DFT results

Cs6Au3ClF2 [C2/m] by r²SCAN+rVV10 → ⟨V_Bader⟩(Cs) 37.6 Å^3, ⟨V_Bader⟩(Au) 43.8 Å^3, ⟨V_Bader⟩(Cl) 36.7 Å^3, ⟨V_Bader⟩(F) 18.8 Å^3
cubic Ru6Nb2B [Fm-3m] by r2SCAN → shear modulus G 142 GPa, Young's modulus 366 GPa, Poisson ratio (ν) 0.29, calculated density 10.8 g/cm3, bulk modulus (K) 290 GPa, universal elastic anisotropy index 0.24
triclinic PbHCl3 [P-1] by r²SCAN+rVV10 → number of electrons in occupied 6s states per Pb atom 2.0, band center ε_6s − E_VBM of occupied Pb states -5.84 eV, number of electrons in occupied 6p states per Pb atom 1.3, number of electrons in occupied 1s states per H atom 0.5, band center ε_1s − E_VBM of occupied H states -5.48 eV, number of electrons in occupied 3p states per Cl atom 5.4
orthorhombic TiCdCs2S4 [Fddd] by r²SCAN+rVV10 → EFG V_zz (Ti) -0.86 ×10²¹ V/m², asymmetry parameter η of the Ti EFG tensor 0.95, size of the Ti NMR quadrupolar coupling C_Q 5.12 MHz, highest nuclear quadrupole resonance frequency of titanium 0.991 MHz, EFG V_zz (S) 5.88 ×10²¹ V/m², asymmetry parameter η of the S EFG tensor 0.25
demicheleite-(I) (BiSI) [Pnma] by r²SCAN+rVV10 → size of the S NMR quadrupolar coupling C_Q 9.48 MHz, highest nuclear quadrupole resonance frequency of sulfur 5.13 MHz, EFG V_zz (I) -26.4 ×10²¹ V/m², asymmetry parameter η of the I EFG tensor 0.59, size of the I NMR quadrupolar coupling C_Q 440 MHz, highest nuclear quadrupole resonance frequency of iodine 124 MHz
monoclinic PuCu2K2Te4 [C2/m] by r²SCAN+rVV10 → Bader partial charge averaged over K sites 0.79 e, Bader partial charge averaged over Cu sites 0.22 e, Bader partial charge averaged over Pu sites 1.58 e, Bader partial charge averaged over Te sites -0.90 e
orthorhombic ScCuGeSe3 [Cmcm] by HSE06 → calculated E_g^dir 0.69 eV, calculated electronic band gap E_g with SOC included 0.55 eV, calculated E_g^dir (with SOC) 0.68 eV
MoNi2B4 [Immm] by r2SCAN → formation enthalpy -0.28 eV/atom
trigonal Mo2CrTlO8 [P-3m1] by r²SCAN+U → spacing between the uppermost valence band and the next one of like spin 0.04 eV
orthorhombic CuSc3N [Imma] by r2SCAN → ε″ (interband, 0.5 eV) 17, ε″ (interband, 0.75 eV) 14, ε″ (interband, 1 eV) 16, ε″ (interband, 1.25 eV) 19, ε″ (interband, 1.5 eV) 15, ε″ (interband, 2 eV) 13
trigonal Al2MgY3 [P-3m1] by r2SCAN → unscreened intraband plasma energy 2.69 eV, lowest of the three principal unscreened plasma energies 2.59 eV, energy of the lowest plasmon mode 12.87 eV, solar absorptivity of the opaque material 45 %, VLT (10 nm film) 18 %, spectral width of the indefinite-permittivity range 0.00 eV
Sr3Cr2TiO9 [C2] by r²SCAN+U → calculated E_g^dir 0.71 eV
orthorhombic Ir5Sr2Si4 [Fmmm] by r2SCAN → elastic constant C44 72.8 GPa, elastic constant C55 104 GPa, elastic constant C66 54.3 GPa
triclinic CuMn2V3P6O24 [P1] by r²SCAN+U → energy above hull (E_hull) 31 meV/atom, calculated density 3.42 g/cm3
K4SmNp3O12 [P-1] by r²SCAN+U → net spin magnetic moment with spin-orbit coupling, excluding 4f moments 1.85 μB per formula unit
ScTiRu2 [P4/mmm] by r2SCAN → formation enthalpy -0.70 eV/atom
monoclinic Cs4Sb2O5 [Cm] by r²SCAN+rVV10 shifted to the HSE06 gap → photon energy hν at the 1 per micron onset of direct absorption 3.83 eV, calculated E_onset − E_g 0.03 eV, photon energy hν at the 10 per micron onset of direct absorption 3.99 eV, linear absorption coefficient (direct transitions, 589 nm) 0.00 per μm, ideal solar cell efficiency η (thickness L = 0.5 μm, direct absorption) 0.2 %
rhombohedral Al2InPdSc4 [R-3m] by r2SCAN → EFG V_zz (Pd) 3.18 ×10²¹ V/m², asymmetry parameter η of the Pd EFG tensor 0.00, size of the Pd NMR quadrupolar coupling C_Q 50.7 MHz, highest nuclear quadrupole resonance frequency of palladium 15.2 MHz, EFG V_zz (In) -2.28 ×10²¹ V/m², asymmetry parameter η of the In EFG tensor 0.00
trigonal RuAgF6 [P-31c] by r2SCAN → electron effective mass m* 18.00 m0
rhombohedral Ce3N4 [R-3m] by r2SCAN → electron effective mass m* 21.00 m0
tetragonal AlMg2AgS4 [I-42m] by r2SCAN → formation enthalpy -1.29 eV/atom
c-TiS2 by r2SCAN → density of states at the Fermi energy 0.025 per eV per atom
Y2NiTe [Cmcm] by r2SCAN → ε_1 at 633 nm 5.7, Im(ε) at 633 nm 10
monoclinic Sn2IrRhTa2 [Pm] by r2SCAN → formation enthalpy -0.57 eV/atom